Computed values

compound & symmetry & case & functional & remark & result \\
\hline
Nb2S5 & I4/mmm & - & PET-MAD-S 1.6 (machine-learned potential) & - & cell volume per atom 34.3 Å3/atom \\
ordered In$_{0.5}$Ga$_{0.5}$Sb & P3m1 & (10$\bar{1}$0)-plane biaxial strain: -1.2% & LDA & - & strain energy 2.851 meV atom⁻¹; mean biaxial stress (tension positive) -1.260 GPa \\
ordered Ge$_{0.375}$Si$_{0.625}$ & Cmm2 & uniaxial strain ∥ [010]: +0.8% & GFN1-xTB (tight binding) & without LO-TO splitting & highest-frequency Γ mode without LO–TO splitting 435 cm^-1 \\
bulk Janus 3R-MoSSe & - & (0001)-plane biaxial strain: -1% & optB88-vdW & - & strain energy 2.891 meV atom⁻¹; mean biaxial stress (tension positive) -2.366 GPa \\
Cd2HgS2Se & P3m1 & -0.8% biaxial strain in the (0001) plane & Stillinger-Weber (force field) & - & strain energy 1.252 meV atom⁻¹; mean biaxial stress (tension positive) -0.977 GPa \\
AlNbHf$_3$Si$_3$ & Pm, No. 6 & - & PET-OMAD-S (machine-learned potential) & - & lowest zone-centre optic mode frequency (negative when imaginary) 98.45 cm^-1 \\
La$_{2}$VAlO$_{6}$ & P4/mmm & - & PET-OMat-S (machine-learned potential) & - & compression modulus 174 GPa \\
In$_{2}$GaP$_{3}$ & P3m1 & (0001)-plane biaxial strain: +2% & GFN1-xTB (tight binding) & - & strain energy 7.602 meV atom⁻¹; mean biaxial stress (tension positive) 2.400 GPa \\
fluorite-type SrF$_{2}$ & - & - & PBE+D3(BJ) & - & electron band mass 0.52 m0 \\
H2CdO2 & P-3m1 & -2.4% biaxial strain in the (0001) plane & HSE06@PBE & - & calculated direct band gap 3.711 eV \\
Sr3V2O5Br2 & I4/mmm & - & MACE-MPA-0 (machine-learned potential) & doubtful: it relaxed to a cell whose proportions differ from the given one's by over 8% & lowest zone-centre optic mode frequency (negative when imaginary) -47.77 cm^-1 \\
CoB & Pnma & (001)-plane biaxial strain: +0.8% & PET-MAD-S 1.6 (machine-learned potential) & - & strain energy 1.481 meV atom⁻¹; mean biaxial stress (tension positive) 3.902 GPa \\